Computed values

monoclinic NbW4Mo(1 0 0) slab (C2/m), 11.7 Å slab / r²SCAN / electronic DOS in a window of about ±0.2 eV centered on the Fermi energy: 0.614 states/eV per atom
cubic V2MoMn(1 1 0) slab (F-43m), 8.3 Å slab / N12 / electronic DOS in a window of about ±0.2 eV centered on the Fermi energy: 1.167 states/eV per atom
orthorhombic TiNiAl2 (Cmcm) / r²SCAN / electronic DOS in a window of about ±0.2 eV centered on the Fermi energy: 0.518 states/eV per atom
Co3Si (I4/mmm), (100) surface, 3.5 Å film / PBEsol / electronic DOS in a window of about ±0.2 eV centered on the Fermi energy: 1.600 states/eV per atom / spin polarization near EF: -62.17 % / highest spin magnetic moment among all atomic sites: 1.777 μ_B